Computed values

| Compound | Symmetry | System | Theory | Remark | Result | experiment |
|---|---|---|---|---|---|---|
| HfSeH2 | R-3m | biaxial ε_∥ = -3%, (0001) plane | HSE06+D3 | without LO-TO splitting | highest Γ-point phonon frequency 1555 1/cm | - |
| CaMg2H6 | P4/mmm | +2.4% biaxial strain in the (110) plane | r2SCAN+D3(BJ)-ATM | - | energy relative to the unstrained structure 4.498 meV/atom; direction-averaged in-plane stress σ_ip (positive for tension) 2.512 GPa | - |
| Fe2Pb2OS2F2 | I4/mmm | at a pressure of 4 GPa | LDA | - | magnetization M 0.87 μB/atom | - |
| Hf2LiGa | Fm-3m | on the lattice of Hf2CuGa | HSE06 | - | calculated bandgap 0.00 eV | - |
| MoCrLa2O8 | C2 | - | MACE-MPA-0 (machine-learned potential) | doubtful: the cell and its end members may not have kept one structure | mixing energy relative to LaMoO4 and LaCrO4 in the C2/c structure -25.97 meV/atom | - |
| ScRbC2S6 | R-3 | - | LDA | doubtful: it includes the strain energy of another functional's geometry | enthalpy of formation -0.50 eV per atom | - |
| Ti3NbSi4 | Pmm2 | - | vdW-DF3-opt2 | - | near-Fermi-level density of states (DOS, window half-width ≈ 0.2 eV) 0.508 states/eV per atom | - |
| yttrium sesquisulfide | C2/c | - | HSE06 | - | calculated E_g^dir 2.769 eV | Y2S3 (monoclinic, P21/m): band gap 2.58 eV |
| Bi2Ba2O2Te3 | C2/m | - | HSE06 | - | calculated bandgap 1.69 eV | - |
| Pt2PdGa | Fmmm | - | PBEsol | - | bulk modulus 223 GPa | - |
| yttrium oxyorthogermanate | Cmc2_1 | biaxial ε_∥ = +2%, (001) plane | SCAN0 | - | calculated E_g^dir 4.836 eV | - |
| GaGd3O | Pm-3m | -3.6% strain applied along the [001] axis | MACE-MPA-0 (machine-learned potential) | not the ground state | min. optical phonon freq. at Γ (imag. as negative) 75.56 1/cm | - |
| Mn3Fe | Pm-3m | - | PET-OMAD-S (machine-learned potential) | - | v_t (polycrystal) 3.723 km s⁻¹; Debye temperature (elastic) 571.0 K | - |
| GaAlB3N5 | R3m | +0.75% biaxial strain in the (0001) plane | MS0 | - | energy relative to the unstrained structure 1.252 meV/atom; direction-averaged in-plane stress σ_ip (positive for tension) 4.530 GPa | - |
| β-Ni4Mo | - | - | r2SCAN+rVV10 | - | enthalpy of formation -0.04 eV per atom | - |
| Hg3CdBeS5 | R3m | - | LDA | doubtful: the gap is so narrow that the bands may be crossed or inverted | calculated E_g^dir 0.101 eV | - |
| Si5CGe4 | R3m | - | GFN1-xTB (tight binding) | - | mean atomic volume 20.6 Å³ per atom | - |
| Co2AuAgSr2Si4 | C222 | - | SevenNet-l3i5 (machine-learned potential) | - | enthalpy of formation -0.32 eV per atom | - |
| BiHgAs | R3m | - | RPA@r2SCAN | doubtful: it includes the strain energy of another functional's geometry | enthalpy of formation 0.11 eV per atom | - |
| Al3TaO7 | C2221 | - | EV93 | doubtful | hole eff. mass (directional harmonic avg.) 2.069 m_e | - |
| AgV4GaC2 | P-6m2 | - | r2SCAN | - | enthalpy of formation -0.46 eV per atom | - |
| CdGaCsBr6 | P312 | lattice fixed to that of CsScCdBr6 | LDA | - | calculated E_g^dir 2.438 eV | - |
| In2ZnGeN4 | I-42m | - | AM05 | - | calculated E_g^dir 0.459 eV | - |
| 2H-SiC | P63mc | +1.5% biaxial strain in the (11-20) plane, other dimensions held | GFN1-xTB (tight binding) | - | calculated E_g^dir 4.083 eV | unstrained SiC (cubic, F-43m): smallest direct gap 6.0 eV (300 K) |
| ZrAuAl2 | P4/mmm | - | OFR2 | - | mean atomic volume 17.1 Å³ per atom | - |
| ordered Mg0.5Zn0.5O | P-6m2 | at a pressure of 8 GPa | r2SCAN | - | mean atomic volume 10.6 Å³ per atom | - |
| Sc2RhNi | P4/mmm | on the lattice of Sc2RhPd | r2SCAN | without LO-TO splitting | highest Γ-point phonon frequency 276 1/cm | - |
| AgZn3InO5 | P1 | - | PBEsol | without LO-TO splitting | highest Γ-point phonon frequency 571 1/cm | - |
| Ba2In6BiSb | Amm2 | - | r2SCAN | - | near-Fermi-level density of states (DOS, window half-width ≈ 0.2 eV) 0.367 states/eV per atom | - |
| Mo2Nb | Fd-3m | - | SevenNet-0 (machine-learned potential) | - | G_H 25.35 GPa; isotropic Young's modulus in the Voigt–Reuss–Hill (VRH) scheme 72.83 GPa; elastic constant C11 212.4 GPa; elastic constant C12 181.7 GPa; elastic constant C44 35.48 GPa; maximum zone-centre vibrational frequency of the computational cell 272.6 1/cm | - |
| ThOHI | R-3m | - | rVV10 | - | calculated E_g^dir 2.868 eV | - |
| Ag3ZnPt4La2 | C222 | biaxial ε_∥ = +2%, (100) plane | r2SCAN | without LO-TO splitting | highest Γ-point phonon frequency 176 1/cm | - |